Compound	Space group	Case	Theory	Remark	Theoretical band-gap energy [eV]	measured
MgPb$_{3}$Sn$_{2}$S$_{6}$	P3m1	-1% biaxial strain in the (0001) plane	DFT-PBEsol	-	0.0	-
ErSnO	P4/nmm	-	DFT-HSE06	-	0.0	-
SrIr$_{2}$P$_{2}$	I4/mmm	+3% uniaxial strain along [110], other dimensions held	DFT-HSE06	-	0.0	-
AlBNP	C2/m	-	mBJ	-	2.2	-
Ba2SOCl2	C2	-	r2SCAN+D3(BJ)	-	2.5	-
La$_{2}$BiTe	Fddd	-	optB86b-vdW	-	0.0	-
InGaO$_{3}$ II	-	+3.38% shear strain between [11-20] and [0001]	QSGW	-	4.4	unstrained InGaO3 (β-Ga2O3 type, C2/m): band gap 3.3 eV (approximate)
Sn$_{3}$S$_{5}$Te	P3m1	on the lattice of Zr3S5Te	HSE06+D3(BJ)	-	0.0	-
C$_{14}$H$_{24}$CoN$_{2}$O$_{15}$P$_{4}$	C2/c	-	SCAN0	doubtful: the run may have ended in a false, metastable or unconverged electronic or spin state	4.4	-
MoF$_{5}$	C2/m	-	r2SCAN+D3(BJ)	-	0.3	-
CuGa2PSe2	I-4m2	-	HISS	-	1.7	-
TaVSi	P$\bar{6}$2m	-	r2SCAN+SOC	-	0.0	-
Ta$_{3}$Ti$_{3}$WIr$_{5}$	Cmm2	at 5 GPa	DFT-HSE06	-	0.0	-
HfSiC$_{2}$	P6$_{3}$mc	-	DFT-r2SCAN	-	1.4	-
Na2CaHfTe4	P2/m	-	DFT-HSE06	-	0.9	-
Ba$_{3}$ZrSn$_{2}$O$_{9}$	P4/mmm	at 3 GPa	DFT-r2SCAN	-	2.4	-